Simulation summary

orthorhombic HfSnO4 in No. 65, (010) facet, 3.4 Å slab by SevenNet-l3i5 (machine-learned potential) => E_surf 1.79 J/m²
cubic BaSrHf2O6 in No. 225 by DFT (PBE) (remark: doubtful) => harmonic average of the effective mass of holes over crystal directions 1.266 m_e
2H-molybdenum disulfide, point defect Sc_Mo, site fraction 1/8 by MACE-MPA-0 (machine-learned potential) (remark: doubtful: it includes the strain energy of another functional's geometry) => ΔE_sub -0.29 eV
tetragonal Na4MgTe2BrCl in No. 107 by DFT (LDA) => formation enthalpy -1.22 eV per atom
monoclinic cadmium metastannate (CdSnO3) in No. 12 by DFT (PBE) (remark: doubtful) => ⟨ε_∞⟩ 5.599, orientationally averaged refractive index in the long-wavelength limit 2.366
orthorhombic PtSi in Pnma, (001) surface, 6.0 Å film by DFT (PBE) => nearest-neighbor distance averaged over all atoms 2.426 Å, film thickness (nucleus to nucleus) 4.906 Å, minimum distance between any two atoms 2.404 Å
orthorhombic PtPd2Ni3Si3 in No. 38, (010) facet, 21.0 Å slab by DFT (PBEsol) => work function φ 4.84 eV
rhombohedral BiFeO3 in R3c by revPBE => largest local magnetic moment (spin contribution) 3.762 μB; vs expt.: ordered moment = 3.8 μB (for Fe, approximate)
monoclinic InGa2Al3N6 in No. 6, point defect As_N (next to 1 Al, 1 Ga and 2 In), site fraction 1/12 by HSEsol => computed max. energy gap near E_F 0.876 eV, computed energy of the lowest unoccupied state relative to the highest occupied state 0.876 eV
Bi2SO5 in Aem2, Sn substituting for Bi (8-fold site), 1 in 8 by HSE06@PBE => computed max. energy gap near E_F 1.477 eV, computed energy of the lowest unoccupied state relative to the highest occupied state 1.385 eV, M_tot per cell 1 μB, largest local magnetic moment (spin contribution) 0.286 μB
trigonal Ga4Te3Se in No. 156, point defect Si_Ga (site 4 of 4), site fraction 1/16 by PBE+D3(BJ) => unit-cell parameter a 4.011 Å, unit-cell parameter c 16.36 Å, mean distance between the dopant and its 4 nearest neighbours 2.574 Å, per-atom volume change ΔV/V_0 -0.667 %
rhombohedral Sn3SSe5 in No. 146, sheet, 2L by PBE+D3(BJ) => energy of cleavage 0.36 J/m²